DFT results

CCSD(T)//ωB97X-D3(BJ) predicts that the gas-phase dissociative electron attachment e⁻ + ZnMe(vinyl) → Zn(vinyl) + CH3⁻ (remark: not checked against measurements) has a minimum energy thermochemically required for the reaction at 0 K of 3.21 eV.
B2GP-PLYP-D3(BJ)//ωB97X-D3(BJ) gives dissociative ionization of gaseous Cr(PF3)3 to Cr(PF3)2⁺ + PF3 + 2e⁻ by electron impact (remark: not checked against measurements; a ground state's spin is unsure) a minimum energy thermochemically required for the reaction at 0 K of 6.48 eV.
PBE0-D3(BJ)//ωB97X-D3(BJ) predicts that cleavage of the SnH2–vinyl bond upon electron attachment to the isolated molecule to give SnH2 and the C2H3⁻ anion (remark: not checked against measurements) has a minimum energy thermochemically required for the reaction at 0 K of 1.57 eV.
CCSD(T)//ωB97X-D3(BJ) predicts that the gas-phase dissociative electron attachment e⁻ + SeMe(CF3) → SeMe⁻ + CF3 (remark: not checked against measurements) has a minimum energy thermochemically required for the reaction at 0 K of 1.05 eV.
B2GP-PLYP-D3(BJ)//ωB97X-D3(BJ) predicts that the gas-phase reaction e + (CuI)2 → CuI⁺ + CuI + 2e (dissociative ionisation) (remark: not checked against measurements; includes a large, rough spin-orbit shift) has a minimum energy thermochemically required for the reaction at 0 K of 11.29 eV.
B2GP-PLYP-D3(BJ)//ωB97X-D3(BJ) predicts that the reaction CoF3(g) + e⁻ → CoF2(g) + F⁻(g) (remark: not checked against measurements) has a minimum energy thermochemically required for the reaction at 0 K of -0.58 eV.
r²SCAN-D4//ωB97X-D3(BJ) predicts that the gas-phase dissociative ionization e⁻ + InMe(dmae) → In(dmae) + CH3⁺ + 2 e⁻ (dmae: 2-dimethylaminoethoxo) (remark: not checked against measurements) has a minimum energy thermochemically required for the reaction at 0 K of 10.88 eV.
PBE0-D3(BJ)//ωB97X-D3(BJ) gives the gas-phase dissociative ionization e⁻ + GeF(OH) → GeF⁺ + OH + 2 e⁻ (remark: not checked against measurements) a minimum energy thermochemically required for the reaction at 0 K of 12.06 eV.
CCSD(T)//ωB97X-D3(BJ) predicts that the gas-phase dissociative ionization e⁻ + TeH(vinyl) → TeH⁺ + C2H3 + 2 e⁻ (remark: not checked against measurements) has a minimum energy thermochemically required for the reaction at 0 K of 11.56 eV.
r²SCAN-D4//ωB97X-D3(BJ) gives the reaction WH2F(g) + e⁻ → WHF(g) + H⁻(g) (remark: not checked against measurements) a minimum energy thermochemically required for the reaction at 0 K of 2.34 eV.
PBE0-D3(BJ)//ωB97X-D3(BJ) predicts that the gas-phase dissociative ionization e⁻ + AuMe(PH3) → Au(PH3) + CH3⁺ + 2 e⁻ (remark: not checked against measurements) has a minimum energy thermochemically required for the reaction at 0 K of 13.14 eV.
PBE0-D3(BJ)//ωB97X-D3(BJ) gives the gas-phase dissociative ionization e⁻ + MoCpH(CO)2 → MoCp(CO)2⁺ + H + 2 e⁻ (remark: not checked against measurements; a ground state's spin is unsure) a minimum energy thermochemically required for the reaction at 0 K of 9.54 eV.
r²SCAN-D4//ωB97X-D3(BJ) predicts that the gas-phase dissociative ionization e⁻ + BMe(NEtMe) → BMe⁺ + NEtMe + 2 e⁻ (remark: not checked against measurements) has a minimum energy thermochemically required for the reaction at 0 K of 12.65 eV.
ωB97M-V//ωB97X-D3(BJ) predicts that the reaction IrH(PF3)2(g) + e⁻ → IrH(PF3)(g) + PF3⁻(g) (remark: not checked against measurements) has a minimum energy thermochemically required for the reaction at 0 K of 2.32 eV.
CCSD(T)//ωB97X-D3(BJ) gives the Rh(SiH3)⁻ + CO channel of dissociative attachment to Rh(SiH3)(CO) in the gas phase (remark: not checked against measurements; some of this molecule's thresholds have a large triples correction) a minimum energy thermochemically required for the reaction at 0 K of 0.69 eV.
ωB97M-V//ωB97X-D3(BJ) gives the gas-phase dissociative ionization e⁻ + Ta(OMe)2 → Ta(OMe) + OCH3⁺ (rearranged) + 2 e⁻ (remark: not checked against measurements; a ground state's spin is unsure) a minimum energy thermochemically required for the reaction at 0 K of 12.60 eV.
PBE0-D3(BJ)//ωB97X-D3(BJ) gives dissociative electron attachment to gas-phase NiCl2(THF) yielding NiCl2⁻ and tetrahydrofuran (thf: tetrahydrofuran) (remark: not checked against measurements) a minimum energy thermochemically required for the reaction at 0 K of -1.83 eV.
B2GP-PLYP-D3(BJ)//ωB97X-D3(BJ) gives the gas-phase ion-pair formation e⁻ + SiH(NEt2) → SiH⁻ + NEt2⁺ (rearranged) + e⁻ (remark: not checked against measurements) a minimum energy thermochemically required for the reaction at 0 K of 7.96 eV.
B2GP-PLYP-D3(BJ)//ωB97X-D3(BJ) gives the gas-phase dissociative electron attachment e⁻ + Ta(OEt) → Ta⁻ + OEt (remark: not checked against measurements; spin-contaminated; an atom's spin-orbit lowering may be too small; a structure keeps a stray imaginary mode) a minimum energy thermochemically required for the reaction at 0 K of 4.59 eV.
PBE0-D3(BJ)//ωB97X-D3(BJ) predicts that the gas-phase dissociative ionization e⁻ + ZnEt2(NHMe2) → ZnEt(NHMe2) + C2H5⁺ + 2 e⁻ (remark: not checked against measurements) has a minimum energy thermochemically required for the reaction at 0 K of 10.92 eV.
CCSD(T)//ωB97X-D3(BJ) gives dissociative electron capture by gaseous POCl3 to give POCl2⁻ and atomic chlorine (remark: not checked against measurements) a minimum energy thermochemically required for the reaction at 0 K of 0.01 eV.
B2GP-PLYP-D3(BJ)//ωB97X-D3(BJ) gives the gas-phase dissociative ionization e⁻ + Ru(C4H6)(CO)2 → Ru(C4H6)(CO) + CO⁺ + 2 e⁻ (ligand: butadiene) (remark: not checked against measurements) a minimum energy thermochemically required for the reaction at 0 K of 16.07 eV.
r²SCAN-D4//ωB97X-D3(BJ) gives the gas-phase DI channel e⁻ + AlOI → 2e⁻ + AlI⁺ + O (remark: not checked against measurements) a minimum energy thermochemically required for the reaction at 0 K of 13.16 eV.
r²SCAN-D4//ωB97X-D3(BJ) predicts that dissociative ionization of gaseous Ru(CO)4(N2) to Ru(CO)3(N2)⁺ + CO + 2e⁻ by electron impact (remark: not checked against measurements) has a minimum energy thermochemically required for the reaction at 0 K of 8.94 eV.
CCSD(T)//ωB97X-D3(BJ) gives the gas-phase dissociative ionization e⁻ + AlCl(OiPr) → Al(OiPr) + Cl⁺ + 2 e⁻ (remark: not checked against measurements) a minimum energy thermochemically required for the reaction at 0 K of 15.83 eV.
ωB97M-V//ωB97X-D3(BJ) gives the gas-phase dissociative ionization e⁻ + Sn(OH)(acac) → Sn(OH) + acac⁺ (rearranged) + 2 e⁻ (acac: acetylacetonato) (remark: not checked against measurements) a minimum energy thermochemically required for the reaction at 0 K of 12.20 eV.
PBE0-D3(BJ)//ωB97X-D3(BJ) gives the gas-phase dissociative electron attachment e⁻ + CuCl(NMe3) → CuCl⁻ + NMe3 (remark: not checked against measurements) a minimum energy thermochemically required for the reaction at 0 K of 0.46 eV.
ωB97M-V//ωB97X-D3(BJ) predicts that the gas-phase ion-pair formation e⁻ + SiMe3(vinyl) → SiMe2(vinyl)⁺ + CH3⁻ + e⁻ (remark: not checked against measurements) has a minimum energy thermochemically required for the reaction at 0 K of 9.88 eV.
ωB97M-V//ωB97X-D3(BJ) gives the gas-phase dissociative electron attachment e⁻ + Ta(NMe2)4 → Ta(NMe2)3 + NMe2⁻ (remark: not checked against measurements) a minimum energy thermochemically required for the reaction at 0 K of 3.16 eV.
r²SCAN-D4//ωB97X-D3(BJ) predicts that the dipolar dissociation (DD) channel e⁻ + As(NH2)3 → [NH2]⁻ + [As(NH2)2]⁺ + e⁻ (gas phase) (remark: not checked against measurements) has a minimum energy thermochemically required for the reaction at 0 K of 8.65 eV.
B2GP-PLYP-D3(BJ)//ωB97X-D3(BJ) predicts that the gas-phase ion-pair formation e⁻ + BH2(NHtBu) → BH(NHtBu)⁺ + H⁻ + e⁻ (remark: not checked against measurements) has a minimum energy thermochemically required for the reaction at 0 K of 10.07 eV.
PBE0-D3(BJ)//ωB97X-D3(BJ) predicts that the gas-phase dissociative electron attachment e⁻ + SbMe → Sb + CH3⁻ (remark: not checked against measurements) has a minimum energy thermochemically required for the reaction at 0 K of 2.19 eV.